{"formula": "w-boron nitride", "sg": "P63mc", "xc": "r2SCAN", "remark": "doubtful: it includes the strain energy of another functional's geometry", "energy relative to the P63/mmc structure [meV/atom]": 90.11}
{"formula": "rocksalt hafnium mononitride", "sg": "Fm-3m", "xc": "r²SCAN+rVV10", "remark": "doubtful: it includes the strain energy of another functional's geometry", "energy relative to the P63/mmc structure [meV/atom]": -19.25}
{"formula": "MgZn", "sg": "R-3m", "xc": "LDA", "remark": "doubtful: it includes the strain energy of another functional's geometry", "energy relative to the P63/mmc structure [meV/atom]": 108.5}
{"formula": "chromium antimonide (CrSb)", "sg": "P63/mmc", "case": "initially wurtzite", "xc": "MACE-MPA-0 (machine-learned potential)", "energy relative to the P63/mmc structure [meV/atom]": 324.7}
{"formula": "copper monoselenide (CuSe)", "sg": "Fm-3m", "xc": "PET-MAD-S 1.6 (machine-learned potential)", "energy relative to the P63/mmc structure [meV/atom]": 91.37}
{"formula": "indium monosulfide (InS)", "sg": "P-6m2", "xc": "LDA", "remark": "doubtful: it includes the strain energy of another functional's geometry", "energy relative to the P63/mmc structure [meV/atom]": -2.30}
{"formula": "wurtzite AlN", "sg": "P63mc", "xc": "PBE+D3(BJ)", "remark": "doubtful: it includes the strain energy of another functional's geometry", "energy relative to the P63/mmc structure [meV/atom]": -93.15}
{"formula": "NaBeAs", "sg": "P63/mmc", "case": "started as P63mc", "xc": "AM05", "energy relative to the P63/mmc structure [meV/atom]": -0.04}
{"formula": "CuBr-IV", "sg": "P4/nmm", "xc": "r2SCAN", "remark": "doubtful: it includes the strain energy of another functional's geometry", "energy relative to the P63/mmc structure [meV/atom]": -41.82}
{"formula": "HgBiO2", "sg": "C2/m", "xc": "PBE+D3", "remark": "doubtful: it includes the strain energy of another functional's geometry", "energy relative to the P63/mmc structure [meV/atom]": -140.9}
{"formula": "WC-type NbN", "sg": "P-6m2", "xc": "WC", "remark": "doubtful: it includes the strain energy of another functional's geometry", "energy relative to the P63/mmc structure [meV/atom]": -21.08}
{"formula": "gallium(II) sulfide (GaS)", "sg": "P63/mmc", "case": "starting model isostructural with NiAs", "xc": "PBE", "remark": "doubtful: it includes the strain energy of another functional's geometry", "energy relative to the P63/mmc structure [meV/atom]": 304.8}